Formula & Symmetry & System & Method & Remark & Result \\
\hline
GaAlO$_{3}$ & R32, no. 155 & - & r2SCAN meta-GGA & doubtful: it includes the strain energy of another functional's geometry & formation energy per atom -2.72 eV per atom \\
ZrPtS$_{4}$ & P2/c, no. 13 & pressurized to 4 GPa & PBE+D3(BJ) & - & distance from S to its farthest first-shell neighbor 2.557 angstrom; volumetric change -8.051 % \\